Calculated properties

When CuGaSnTe4 in I-4 is calculated with LDA, the lowest q = 0 optical phonon frequency ν_opt (minus sign if imaginary) is 52.97 cm⁻¹.
We ran PBEsol on MnPb2 in I4/mcm (+1.5% shear, axes [110] and [001]) and found that its lowest q = 0 optical phonon frequency ν_opt (minus sign if imaginary) is 52.25 cm⁻¹.
When Mg3Mn3Se4Te2 in P3m1 is calculated with r2SCAN (remark: not the ground state), the lowest q = 0 optical phonon frequency ν_opt (minus sign if imaginary) is 23.79 cm⁻¹.
When YCu2Al3 in P6/mmm is calculated with MACE-MPA-0 (machine-learned potential), the lowest q = 0 optical phonon frequency ν_opt (minus sign if imaginary) is 118.8 cm⁻¹.
We ran PBEsol on LaNiRuSi2 in I-4m2 (on the lattice of LaNiRuGe2) and found that its lowest q = 0 optical phonon frequency ν_opt (minus sign if imaginary) is 121.3 cm⁻¹, its phonon resistivity ρph perpendicular to c at room temperature is 32.03 uOhm cm, its c-axis resistivity due to electron-phonon scattering at room temperature is 15.85 uOhm cm, its λe-ph is 0.307 and its electron mean free path at room temperature is 6.729 nm.
We ran r2SCAN on Sc2InAl3N6 in P-3m1 and found that its lowest q = 0 optical phonon frequency ν_opt (minus sign if imaginary) is 97.38 cm⁻¹, its directionally averaged lattice thermal conductivity κL at room temperature is 12.54 W/m-K, its lattice thermal conductivity κ⊥ (normal to c) at room temperature is 13.55 W/m-K, its c-axis lattice thermal conductivity at room temperature is 10.54 W/m-K and its average lattice thermal conductivity of the isotopically pure crystal at room temperature is 12.55 W/m-K.
When CSi3 in Pmmn is calculated with HSE06, the lowest q = 0 optical phonon frequency ν_opt (minus sign if imaginary) is 150.8 cm⁻¹.
We ran PBEsol on MgAs2 in Pna21 and found that its lowest q = 0 optical phonon frequency ν_opt (minus sign if imaginary) is 34.52 cm⁻¹, its orientationally averaged electronic relative permittivity εr,∞ is 9.397 and its static refractive index n(0) averaged over directions is 3.066.